Simulation summary

- gas-phase silylation Cu(dmap)2 + SiH2Cl2 → Cu(SiHCl2)(dmap) + Hdmap, Hdmap: 1-dimethylamino-2-propanol, dmap: 1-dimethylamino-2-propoxide: r2SCAN-D4//ωB97X-D3(BJ) (remark: not checked against measurements) transition-state enthalpy at 298 K (relative to the separated reactants, doublet path, step 2 of 2) 52.6 kJ/mol